Calculated properties

DFT (r2SCAN) run on RuSi (space group Pm-3m), in biaxial tension in (111), equal strains in the plane, free along its normal (remark: past the first instability in r2SCAN) finished: in-plane normal stress along [1-10] at maximum stress (tension positive) = 36.2 GPa, in-plane normal stress perpendicular to [1-10] at maximum stress (tension positive) = 36.2 GPa, shortest Ru–Si bond length at peak stress among bonds present in the unstrained crystal = 2.32 angstrom, length of the longest original Ru–Si bond at the stress maximum = 2.96 angstrom, smallest ruthenium–ruthenium separation at maximum stress between atoms that were neighbours at zero strain = 3.25 angstrom, length of the longest original Ru–Ru bond at the stress maximum = 3.25 angstrom